Simulation summary

According to r2SCAN+rVV10 on rescaled r2SCAN geometries, O trapped at a vacancy of Mo in Mo3Si [Pm-3n] (O next to 1 Si and 2 Mo, including the vacancy's formation, O taken from O2 gas, removed Mo referred to the pure element) (remark: not checked against measurements) has a heat of solution without zero-point correction of 0.68 eV and a solution energy including r2SCAN zero-point energy of 0.70 eV.

At the r2SCAN+rVV10 level, one CO molecule in hydrogen-free a-SiOC containing 9 at.% carbon (Si₄₂C₁₀O₆₄ cell) (at the minimum-energy site of one simulation cell, centre 3.23 Å from the closest atom of the guest-free glass, closest contact C···O = 3.12 Å) (remark: not checked against measurements; the glass is a bond-switching model; for the intact gas, which may also react with the glass) shows a solution energy (relative to the free gas, negative if bound) of -0.34 eV and a zero-point energy correction to the solution energy of 0.02 eV.

According to rev-vdW-DF2 on r2SCAN+rVV10 geometries, one Xe atom in organosilica glass (SiCOH) with Si:CH3 = 3:1 (model composition Si₃₀C₁₀O₅₅H₃₀) (at the minimum-energy site of one simulation cell, centre 3.11 Å from the closest atom of the guest-free glass, closest contact Xe···H = 3.24 Å) (remark: not checked against measurements; the glass is a bond-switching model) has a solution energy (relative to the free gas, negative if bound) of -0.41 eV.

According to RPBE on rescaled r2SCAN geometries, the bound O–vacancy pair, with the vacancy on the Ta site, in TaN [P-6m2] (O adjacent to 2 Ta and 4 N, including the cost of creating the Ta vacancy, relative to gas-phase O₂ and pure tantalum) (remark: not checked against measurements) has a heat of solution without zero-point correction of 2.47 eV and a solution energy including r2SCAN zero-point energy of 2.53 eV.

At the optB86b-vdW on r2SCAN geometries level, Sn_W in WSi₂ [I4/mmm] (rich conditions defined by equilibrium with the elemental solids or by vacancy formation energies falling to zero, other intermetallic or compound phases disregarded) (remark: not checked against measurements; may not be converged with the cell's size) shows a heat of solution of bulk tin at the W-rich limit of 5.87 eV and a heat of solution of bulk tin at the Si-rich limit of 4.95 eV.

At the PBEsol on r2SCAN geometries level, an Cu atom dissolved interstitially in amorphous Ge₂As₃Se₅ (charge state q = +1, electron chemical potential at midgap, average over the cells' most stable sites) (remark: not checked against measurements; a learned potential made the glass; the guest binds to a flaw of the glass in some cells) shows a formation energy in the Cu-rich limit (bulk Cu reference) of 0.07 eV and a formation energy with μ_Cu set to the energy of an isolated Cu atom of -4.01 eV.

At the optB86b-vdW on r2SCAN geometries level, Ni on Mo's site in Mo [Im-3m] (remark: not checked against measurements) shows a Ni defect formation energy (reference: elemental bulk Ni) of 0.78 eV.

According to DD-PBE0 on r2SCAN geometries, antimony interstitial in hydrogenated silicon nitride glass (SiN:H), 20 at.% hydrogen (charge state q = +1, electron chemical potential at midgap, average over the cells' most stable sites) (remark: not checked against measurements; the glass is a bond-switching model; the guest binds to a flaw of the glass in some cells) has a formation energy with μ_Sb set to the energy of an isolated Sb atom of -0.05 eV.

According to DFT-r2SCAN, the I–vacancy complex in Cu [Fm-3m] (I coordination: 12 Cu, incl. E_f(vacancy), I source: I2 gas) (remark: not checked against measurements) has a heat of solution without zero-point correction of 2.95 eV and a ZPE-corrected solution energy of 2.97 eV.

At the rev-vdW-DF2 on r2SCAN+rVV10 geometries level, one N2 molecule in Si₃N₄ glass (at the minimum-energy site of one simulation cell, centre 2.61 Å from the closest atom of the guest-free glass, closest contact N···Si = 2.21 Å) (remark: not checked against measurements; a learned potential made the glass; for the intact gas, which may also react with the glass) shows a solution energy (relative to the free gas, negative if bound) of 0.61 eV.

At the r2SCAN+rVV10 level, one CO molecule in SiO₂ glass (at the minimum-energy site of one simulation cell, centre 3.26 Å from the closest atom of the guest-free glass, closest contact C···O = 3.16 Å) (remark: not checked against measurements; a learned potential made the glass) shows a solution energy (relative to the free gas, negative if bound) of -0.29 eV and a zero-point energy correction to the solution energy of 0.02 eV.

At the r2SCAN on r2SCAN+rVV10 geometries level, one Cl2 molecule in amorphous SiOCN network in which 11% of the atoms are hydrogen (simulation cell Si₄₀O₄₀N₁₈C₁₀H₁₄) (at the minimum-energy site of one simulation cell, centre 3.14 Å from the closest atom of the guest-free glass, closest contact Cl···H = 2.40 Å) (remark: not checked against measurements; the glass is a bond-switching model; for the intact gas, which may also react with the glass) shows a solution energy (relative to the free gas, negative if bound) of -0.37 eV.

At the DFT-r2SCAN level, the bound Ar–vacancy pair, with the vacancy on the Al site, in CuAl₂ [I4/mcm] (Ar next to 11 Al and 4 Cu, including the vacancy's formation, Ar taken from Ar gas, removed Al referred to the pure element) (remark: not checked against measurements) shows a heat of solution without zero-point correction of 5.00 eV and a ZPE-corrected solution energy of 5.04 eV.

According to rev-vdW-DF2 on r2SCAN+rVV10 geometries, one N2 molecule in HfO₂ glass (at the minimum-energy site of one simulation cell, centre 2.47 Å from the closest atom of the guest-free glass, closest contact N···O = 2.50 Å) (remark: not checked against measurements; a learned potential made the glass; for the intact gas, which may also react with the glass) has a solution energy (relative to the free gas, negative if bound) of 0.64 eV.

According to PBE0-D3(BJ) on r2SCAN+rVV10 geometries, one N2 molecule in a-SiN:H ([H] = 20 at.%, cell composition Si₄₄N₆₂H₂₆) (at the minimum-energy site of one simulation cell, centre 2.13 Å from the closest atom of the guest-free glass, closest contact N···H = 2.11 Å) (remark: not checked against measurements; the glass is a bond-switching model; for the intact gas, which may also react with the glass) has a solution energy (relative to the free gas, negative if bound) of 0.37 eV.

According to RPBE on r2SCAN geometries, an extra Pd atom in amorphous Ru50Ta50 (relaxed from the largest voids, mean over sites) (remark: not checked against measurements; a learned potential made the glass) has a formation energy in the Pd-rich limit (bulk Pd reference) of 0.16 eV.

At the r2SCAN on r2SCAN+rVV10 geometries level, one N2 molecule in CH₂-bridged OSG (SiCOH) with CH₂ at 25% of the bridging sites (modeled as Si₃₂C₁₆O₄₈H₃₂) (at the minimum-energy site of one simulation cell, centre 2.8 Å from the closest atom of the guest-free glass, closest contact N···H = 2.88 Å) (remark: not checked against measurements; the glass is a bond-switching model) shows a solution energy (relative to the free gas, negative if bound) of -0.06 eV.

At the r2SCAN+rVV10 on r2SCAN geometries level, an interstitial Mg atom in a-SiOₓ (x = 1.5) (charge state q = +1, electron chemical potential at midgap, average over the cells' most stable sites) (remark: not checked against measurements; the glass is a bond-switching model; the glass settled further in some cells) shows a formation energy in the Mg-rich limit (bulk Mg reference) of 1.07 eV and a formation energy with μ_Mg set to the energy of an isolated Mg atom of -0.74 eV.

According to PBEsol on r2SCAN geometries, Ga_Ti in TiAl₃ [I4/mmm] (remark: not checked against measurements) has an E_sol(Ga), μ_Ga = E_bulk(Ga), μ_Ti = E_bulk(Ti) of 2.34 eV.

At the PBEsol on r2SCAN geometries level, an Ir atom dissolved interstitially in amorphous Ni₅₀Ta₅₀ (optimized from starting points in the largest free-volume pockets, avg. over sites) (remark: not checked against measurements; a learned potential made the glass) shows a formation energy in the Ir-rich limit (bulk Ir reference) of -0.44 eV and a dissolution energy at the saddle point of the lowest-barrier hop, relative to bulk Ir of 1.27 eV.

According to optB86b-vdW on r2SCAN geometries, Co_Mo in MoN [Pnma] (remark: not checked against measurements; the perfect host can distort, which makes this less sure) has an E_sol(Co), μ_Co = E_bulk(Co), μ_Mo = E_bulk(Mo) of 1.59 eV.

According to RPBE on r2SCAN geometries, Ag_Si in TiSi₂ [Fddd] (remark: not checked against measurements) has an E_sol(Ag), μ_Ag = E_bulk(Ag), μ_Si = E_bulk(Si) of 2.24 eV.

At the optB86b-vdW on r2SCAN geometries level, Co_Ti in Ti₂AlN [P6₃/mmc] (remark: not checked against measurements) shows an E_sol(Co), μ_Co = E_bulk(Co), μ_Ti = E_bulk(Ti) of 2.60 eV.

According to PBE0-D3(BJ) on r2SCAN+rVV10 geometries, one NH3 molecule in organosilicate glass (SiCOH) with one methyl group to each Si (modelled as Si22C22O33H66) (at one cell's lowest site, centred 2.46 Å from the nearest atom of the undisturbed glass, closest contact H to O 2.27 Å) (remark: not checked against measurements; the glass is a bond-switching model) has a solution energy (relative to the free gas, negative if bound) of -0.36 eV.

At the RPBE on r2SCAN geometries level, an extra Ru atom in amorphous Ru37Ta37N26 (relaxed from the largest voids, mean over sites) (remark: not checked against measurements; a learned potential made the glass) shows a formation energy in the Ru-rich limit (bulk Ru reference) of 1.07 eV.

At the DD-PBE0 on r2SCAN geometries level, an Fe atom dissolved interstitially in amorphous SiO₂ (charge state q = +2, electron chemical potential at midgap, average over the cells' most stable sites) (remark: not checked against measurements; a learned potential made the glass) shows a formation energy with μ_Fe set to the energy of an isolated Fe atom of -2.15 eV.

According to RPBE on rescaled r2SCAN geometries, Hᵢ in Os [P6₃/mmc] (H absorbed from H₂ gas into its preferred site, coordinated to 6 Os) has a heat of solution without zero-point correction of 1.03 eV and a solution energy including r2SCAN zero-point energy of 1.06 eV.

At the DFT-r2SCAN level, interstitial O in Ti2N [P42/mnm] (most stable site, O next to 6 Ti and 2 N, O taken from H2O with release of H2) (remark: not checked against measurements) shows a heat of solution without zero-point correction of -1.82 eV and a ZPE-corrected solution energy of -2.05 eV.

According to r2SCAN on r2SCAN+rVV10 geometries, one H2 molecule in BPSG dielectric containing three boron and two phosphorus atoms per 14 silicon atoms (represented by Si₂₈B₆P₄O₇₅) (at the minimum-energy site of one simulation cell, centre 2.86 Å from the closest atom of the guest-free glass, closest contact H···B = 2.84 Å) (remark: not checked against measurements; the glass is a bond-switching model) has a solution energy (relative to the free gas, negative if bound) of -0.05 eV.

At the RPBE on r2SCAN geometries level, an extra Ru atom in amorphous Pd80Si20 (relaxed from the largest voids, mean over sites) (remark: not checked against measurements; a learned potential made the glass) shows a formation energy in the Ru-rich limit (bulk Ru reference) of 1.49 eV.

At the r2SCAN on r2SCAN+rVV10 geometries level, one Kr atom in P-doped silica glass (PSG, atomic P/Si = 1/8, Si₃₂P₄O₇₄ supercell) (at the minimum-energy site of one simulation cell, centre 3.02 Å from the closest atom of the guest-free glass, closest contact Kr···O = 3.21 Å) (remark: not checked against measurements; the glass is a bond-switching model) shows a solution energy (relative to the free gas, negative if bound) of 0.04 eV.

According to DD-PBE0 on r2SCAN geometries, Sr_i in CDO (SiCOH), CH3/Si = 2/3 (charge state q = +1, electron chemical potential at midgap, average over the cells' most stable sites) (remark: not checked against measurements; the glass is a bond-switching model) has a formation energy with μ_Sr set to the energy of an isolated Sr atom of -2.19 eV.